HfCp(NMe2)3 adsorbed on hydroxylated bixbyite In2O3(111), with 3.4 bridging OH per nm², coverage 0.56 per nm², intact; r2SCAN+rVV10 (remark: a bond of the surface opens); deformation energy of the surface 1.03 eV; deformation energy of the adsorbate 1.74 eV; interaction energy of the deformed adsorbate and surface -4.35 eV; nonlocal dispersion term of the adsorption energy -0.99 eV
sphalerite (ZnS), migration of the Ga$_\text{Zn}$–Vac$_\text{Zn}$ pair, path: the lowest for long-range travel, charge -1; r²SCAN (remark: not checked against measurements); migration barrier 1.62 eV; migration volume (positive if pressure raises the barrier) -4.5 Å³; slope of the migration barrier with tensile biaxial strain in the (001) plane (minimum over orientations) -33 meV/%; slope of the migration barrier with tensile biaxial strain in the (001) plane (maximum over orientations) 118 meV/%; slope of the migration barrier with tensile strain under uniaxial stress along [110] (minimum over orientations) -17 meV/%; slope of the migration barrier with tensile strain under uniaxial stress along [110] (maximum over orientations) 74 meV/%
Ge(110), with one F on each top Ge atom, etch step (*Ge)GeF3 + Br(g) → *Ge• + GeBrF3(g) (Br• breaking the last Ge-Ge back bond; once the site has reacted with 2 F2), 1.36 nm² cell; r2SCAN+rVV10 (remark: other bonds change too; without the halogen atom's spin-orbit coupling); zero-point correction to the reaction energy (from the separated reactants to the separated products) -0.01 eV
an adatom of N on free-standing monolayer 1T-ZrSe2; HSE (remark: the same atoms are lower as another defect; not checked against measurements); formation energy when neutral (from N2 gas) 3.26 eV
amorphous Ga-Zn-O with Ga:Zn = 2:1, O atom (bonded to 3 Ga; 2.80 Å from the defect) at an O vacancy with one H 3.6 Å away (charge -1; as H on metal; the missing O was bonded to 2 Ga and 1 Zn; the metals nearest to the vacant site are Ga at 1.5 Å, Ga at 1.6 Å, Zn at 2.1 Å, Ga at 3.2 Å and Ga at 3.2 Å); r²SCAN (remark: such values missed their lab check; a learned potential made the glass; metals trap two of the electrons; includes a lasting rearrangement of the glass); quadrupole coupling C_Q of ¹⁷O 5.75 MHz; field-gradient asymmetry η 0.69
OOH(ad) on an Ir(111) slab preloaded with 1.9 C5H4Et groups per nm², 1.61 nm² cell; rev-vdW-DF2 (remark: an adsorbed state may be short-lived); shortest bond from adsorbate O to surface Ir 1.98 Å; O-O bond length within the adsorbate 1.47 Å; O-H bond length within the adsorbate 1.00 Å
hydroxylated HfO$_{2}$($\bar{1}$11) (monoclinic) with 2.3 terminal OH, 2.3 bridging OH and 2.3 H$_{2}$O per square nanometre, reaction O-H* + InMe3 → O-InMe2* + CH4 (first ligand exchange), 1.31 nm² cell; r2SCAN+rVV10; Bader charge of the reacting H atom at the transition state 0.46 e; Bader charge of the reacting In atom at the transition state 1.42 e; Bader charge of the reacting C atom at the transition state -0.46 e
ZnO (P6$_{3}$mc, no. 186), Na interstitial at a threading edge dislocation, Burgers vector 1/3⟨11-20⟩, line along [0001], glide plane (1-100), core structure: 8 ring, one defect per 10.4 Å of line; r²SCAN (remark: this method missed its lab check in Si; the core shifts or is rebuilt, so it depends on the defects' spacing); binding energy to the dislocation (positive if they attract, charge +1) 1.49 eV
4H-SiC (P63mc), F on C's site next to vanadium (V, which isn't a vacancy) on Si's site, 4H polytype, charge +1, spin 3/2, on the hexagonal site of C and the quasi-cubic site of Si, about C1 symmetry, nucleus: Si with 4 C at 1.87 to 1.89 Å, 5.31 Å from the atom with the most spin; HSE (remark: this charge is never the stable one; a state with opposed spins is lower; the ground state is unsure); net spin on the atom (in its Voronoi cell) 0.025 electrons; net s spin on the atom (in its PAW sphere) 0.005 electrons; net p spin on the atom (in its PAW sphere) 0.008 electrons; net d spin on the atom (in its PAW sphere) 0.005 electrons
V_O defect in the interface region of Al$_{2}$SiO$_{5}$ on GaN(0001), 3.7 Å into the amorphous Al2SiO5 from interface 2, the N face, (000-1), of GaN against Al2SiO5, at a site bonded to 1 Al + 1 Si; r²SCAN (remark: one site in one model; includes a wider rearrangement of the stack; not converged with the cell's size; a lower structure may be missing; the same calculation in HSE06 missed its lab check); effective correlation energy U (charge +1) -0.73 eV
cubic Sc$_{2}$O$_{3}$, Ce$_\text{Sc}$, on the 8a site with 6 O neighbours at a mean 2.12 Å; DD-RSH-CAM (remark: less sure for a partly filled d or f shell; the host's gap may be too wide; not checked against measurements); transition level above valence band (+1/0) 4.24 eV; transition level below conduction band (+1/0) 3.04 eV
amorphous In-Ga oxide (In:Ga = 3:1), hydroxyl's O at an O vacancy holding two H (charge +2); LAK on r2SCAN geometries (remark: such values missed their lab check; a learned potential made the glass; some sites include a lasting rearrangement of the glass); size of the quadrupole coupling C_Q of ¹⁷O (mean over 8 sites) 5.29 MHz; size of the quadrupole coupling C_Q of ¹⁷O (lowest of 8 sites) 3.66 MHz; size of the quadrupole coupling C_Q of ¹⁷O (highest of 8 sites) 6.61 MHz; scatter (1σ) of the size of the quadrupole coupling C_Q of ¹⁷O (over 8 sites) 0.98 MHz; size of the quadrupole coupling C_Q of ¹⁷O (mean over the 4 sites where it's bonded to 2 In and 1 Ga) 5.54 MHz; size of the quadrupole coupling C_Q of ¹⁷O (mean over the 3 sites where it's bonded to 3 In) 5.01 MHz
OH-terminated amorphous SiO$_{2}$ (4.1 OH nm⁻²), band of the Si-O stretch of OH bonded to Si (mixed with the motion of the slab's own bonds; the lower in wavenumber of 2 such; one mode per cell) at the reacting site before the step O-H* + O-HfI3* → (O)2HfI2* + HI (earlier: HfI4 binds at O-H and loses I as HI), 1.5 nm² cell; rev-vdW-DF2 (remark: such values missed their lab check in r2SCAN+rVV10; one small patch, and a learned potential made the glass); harmonic wavenumber 956 cm-1
NH$_{2}$NH adsorbed on PF$_{3}$-precovered Rh(111) with 3.0 PF$_{3}$ per nm², 1.01 nm² cell; rev-vdW-DF2; shortest bond from adsorbate N to surface Rh 2.07 Å; N-H bond length within the adsorbate 1.03 Å; N-N bond length within the adsorbate 1.45 Å
outward migration of chlorine at the Si-terminated (112) face of tetragonal MoSi$_{2}$, 1.2 Cl atoms/nm², from its most stable site up to 2.15 Å deep to that on the surface; RPBE on rescaled rev-vdW-DF2 geometries (remark: not checked against measurements; a host atom moved far off its site; metastable, as a structure with a displaced host atom lies over 1 eV lower; a lower route may have been missed; the saddle leads to a state with a displaced host atom; not the effective barrier, as the route passes a lower minimum that would trap the atom); energy of the saddle point relative to the starting site (without zero-point energy) 0.09 eV
elementary step SiCl$_{3}$OH* → SiCl$_{3}$* + OH* over the Si termination of Mo$_{3}$Si(110) in the presence of preadsorbed oxygen (11.8 atoms/nm²), 1.35 nm² cell; harmonic transition-state theory on r2SCAN+rVV10//rev-vdW-DF2 (remark: the same calculation in rev-vdW-DF2 missed its lab check on clean surfaces' barriers; the surface itself rearranges; it may split as it lands; the layer has a lower arrangement that the search missed; only an estimate, as no saddle converged); log10 of the forward rate constant in s⁻¹ (200 °C) -7.1; log10 of the forward rate constant in s⁻¹ (300 °C) -3.5; log10 of the forward rate constant in s⁻¹ (400 °C) -1.0